Simulation summary

With r2SCAN, we obtain for Mg8Ni (I4/mmm, #139) a ratio of absorption cross-section to particle volume for a small sphere suspended in water at wavelengths of 400 to 700 nm of 7.5 μm²/μm³ and a ratio of absorption cross-section to particle volume for a small sphere suspended in water at wavelengths of 700 to 1350 nm of 2.4 μm²/μm³.

With r2SCAN, we obtain for Ti3S (I-4, #82) a ratio of absorption cross-section to particle volume for a small sphere suspended in water at wavelengths of 400 to 700 nm of 13 μm²/μm³ and a ratio of absorption cross-section to particle volume for a small sphere suspended in water at wavelengths of 700 to 1350 nm of 4.1 μm²/μm³.

Calculations on Sc3Zr4TaN8 (R-3m, #166) with r2SCAN yield a ratio of absorption cross-section to particle volume for a small sphere suspended in water at wavelengths of 400 to 700 nm of 55 μm²/μm³ and a ratio of absorption cross-section to particle volume for a small sphere suspended in water at wavelengths of 700 to 1350 nm of 1.4 μm²/μm³.

With r2SCAN, we obtain for AgAuZn2 (P4/mmm, #123) a ratio of absorption cross-section to particle volume for a small sphere suspended in water at wavelengths of 400 to 700 nm of 18 μm²/μm³ and a ratio of absorption cross-section to particle volume for a small sphere suspended in water at wavelengths of 700 to 1350 nm of 1.7 μm²/μm³.

With r2SCAN, we obtain for Mg8RhGa2 (C2/m, #12) a ratio of absorption cross-section to particle volume for a small sphere suspended in water at wavelengths of 400 to 700 nm of 11 μm²/μm³ and a ratio of absorption cross-section to particle volume for a small sphere suspended in water at wavelengths of 700 to 1350 nm of 3.8 μm²/μm³.

Calculations on La3N2Se (P-3m1, #164) with r2SCAN yield a ratio of absorption cross-section to particle volume for a small sphere suspended in water at wavelengths of 400 to 700 nm of 5.6 μm²/μm³ and a ratio of absorption cross-section to particle volume for a small sphere suspended in water at wavelengths of 700 to 1350 nm of 19 μm²/μm³.

With r2SCAN, we obtain for Zr2Ni9Zn (P4/mmm, #123) a ratio of absorption cross-section to particle volume for a small sphere suspended in water at wavelengths of 400 to 700 nm of 10 μm²/μm³ and a ratio of absorption cross-section to particle volume for a small sphere suspended in water at wavelengths of 700 to 1350 nm of 2.2 μm²/μm³.

With r2SCAN, we obtain for AgAuIn (P4/nmm, #129) a ratio of absorption cross-section to particle volume for a small sphere suspended in water at wavelengths of 400 to 700 nm of 16 μm²/μm³ and a ratio of absorption cross-section to particle volume for a small sphere suspended in water at wavelengths of 700 to 1350 nm of 2.1 μm²/μm³.

Calculations on BaPt2ZnSn (I-4m2, #119) with r2SCAN yield a ratio of absorption cross-section to particle volume for a small sphere suspended in water at wavelengths of 400 to 700 nm of 23 μm²/μm³ and a ratio of absorption cross-section to particle volume for a small sphere suspended in water at wavelengths of 700 to 1350 nm of 6.6 μm²/μm³.

Calculations on ScRhCuIn (F-43m, #216) with r2SCAN yield a ratio of absorption cross-section to particle volume for a small sphere suspended in water at wavelengths of 400 to 700 nm of 18 μm²/μm³ and a ratio of absorption cross-section to particle volume for a small sphere suspended in water at wavelengths of 700 to 1350 nm of 7.6 μm²/μm³.

With r2SCAN, we obtain for Ca3NiIn3Sn2 (P-62m, #189) a ratio of absorption cross-section to particle volume for a small sphere suspended in water at wavelengths of 400 to 700 nm of 16 μm²/μm³ and a ratio of absorption cross-section to particle volume for a small sphere suspended in water at wavelengths of 700 to 1350 nm of 4.1 μm²/μm³.

With r2SCAN+U, we obtain for Sr3Mn2WO9 (P-3m1, #164) a ratio of absorption cross-section to particle volume for a small sphere suspended in water at wavelengths of 400 to 700 nm of 12 μm²/μm³ and a ratio of absorption cross-section to particle volume for a small sphere suspended in water at wavelengths of 700 to 1350 nm of 7.0 μm²/μm³.